First-principles data

At the r2SCAN level, F30 In4 Li2 Na1 Rh5 (space group No. 147) shows a G-modulus of 26 GPa and a modulus of elasticity of 66 GPa.
According to r2SCAN, Ba1 Pt5 U4 (space group No. 63) has a ΔE_f of -0.8 eV atom⁻¹.
According to r²SCANh, Bi4 O15 Te1 W2 (space group No. 15) has a magnetic moment of 0.0 μB per atom.
According to HSE06, VS (space group P1) has a computed E_g^dir of 1.04 eV.
According to HSE06, BaSrLaAlO5 (space group Pbcm) has a V/N of 15 A^3/atom.
According to r2SCAN, HfCd (space group P4/mmm) has a ρ of 11.31 g cm⁻³, an energy relative to the most stable decomposition products of 16 meV atom⁻¹, a cohesive energy per atom of 3.80 eV atom⁻¹ and a total density of states (TDOS) at E_F of 0.55 per eV per atom.
At the r2SCAN level, I5 Sn1 Y1 (space group No. 12) shows a G-modulus of 4 GPa and a modulus of elasticity of 10 GPa.
At the r2SCAN level, Na2USiO6 (space group P21/m) shows a ΔE_f of -2.9 eV atom⁻¹.
According to r2SCAN, a (120)-oriented surface of Ba3 Si4 Te1 (space group No. 62) has a surface energy per unit area of 0.5 J/m².
According to r2SCAN, a (10-2)-oriented surface of C2 Sc3 (space group No. 12) has a work function of 3.5 eV.
At the r²SCAN+U ΔSCF, scaled to measurement level, Gd1 La1 O3 (space group No. 62) (site: Gd) shows an estimated lowest 4f→5d absorption energy of Ce³⁺ of 2.57 eV.
According to HSE06, Cu3 La3 Sb4 (space group No. 220) has a computed E_g^dir of 0.57 eV and a computed band gap in the presence of spin-orbit coupling of 0.41 eV.